DFT results

## Rh₂Zn₅ (No. 166)
r²SCAN results
plasma frequency: 5.64 eV
rms Fermi velocity: 9.04 ×10⁵ m/s
resistivity times mean free path: 14.1 ×10⁻¹⁶ Ω m²
lowest plasma frequency: 4.57 eV
highest plasma frequency: 6.10 eV
resistivity times mean free path along best axis: 12.3 ×10⁻¹⁶ Ω m²

## Cu₇AgAu₄ (No. 12)
r²SCAN results
plasma frequency: 6.35 eV
rms Fermi velocity: 9.33 ×10⁵ m/s
resistivity times mean free path: 11.9 ×10⁻¹⁶ Ω m²
lowest plasma frequency: 5.90 eV
highest plasma frequency: 6.72 eV
resistivity times mean free path along best axis: 10.7 ×10⁻¹⁶ Ω m²

## Sm₄Mg₇Ge₆ (No. 12)
r²SCAN results
plasma frequency: 2.23 eV
rms Fermi velocity: 3.22 ×10⁵ m/s
resistivity times mean free path: 35.2 ×10⁻¹⁶ Ω m²
lowest plasma frequency: 1.66 eV
highest plasma frequency: 2.75 eV
resistivity times mean free path along best axis: 24.7 ×10⁻¹⁶ Ω m²

## Ta₂PdPt₉ (No. 123)
r²SCAN results
plasma frequency: 3.56 eV
rms Fermi velocity: 3.66 ×10⁵ m/s
resistivity times mean free path: 16.6 ×10⁻¹⁶ Ω m²
lowest plasma frequency: 2.30 eV
highest plasma frequency: 4.05 eV
resistivity times mean free path along best axis: 13.7 ×10⁻¹⁶ Ω m²

## Pd₈Au₂Sn (No. 12)
r²SCAN results
plasma frequency: 4.08 eV
rms Fermi velocity: 3.91 ×10⁵ m/s
resistivity times mean free path: 14.4 ×10⁻¹⁶ Ω m²
lowest plasma frequency: 3.74 eV
highest plasma frequency: 4.52 eV
resistivity times mean free path along best axis: 12.6 ×10⁻¹⁶ Ω m²

## MgRh₆SiP₃ (No. 187)
r²SCAN results
plasma frequency: 2.96 eV
rms Fermi velocity: 3.40 ×10⁵ m/s
resistivity times mean free path: 20.9 ×10⁻¹⁶ Ω m²
lowest plasma frequency: 2.82 eV
highest plasma frequency: 3.22 eV
resistivity times mean free path along best axis: 17.6 ×10⁻¹⁶ Ω m²

## La₆NiPt₂ (No. 14)
r²SCAN results
plasma frequency: 1.81 eV
rms Fermi velocity: 2.09 ×10⁵ m/s
resistivity times mean free path: 34.3 ×10⁻¹⁶ Ω m²
lowest plasma frequency: 1.72 eV
highest plasma frequency: 1.91 eV
resistivity times mean free path along best axis: 32.0 ×10⁻¹⁶ Ω m²

## Ba₃Ag₂P₄ (No. 12)
r2SCAN+rVV10 results
plasma frequency: 2.63 eV
rms Fermi velocity: 4.26 ×10⁵ m/s
resistivity times mean free path: 35.1 ×10⁻¹⁶ Ω m²
lowest plasma frequency: 1.29 eV
highest plasma frequency: 3.39 eV
resistivity times mean free path along best axis: 26.3 ×10⁻¹⁶ Ω m²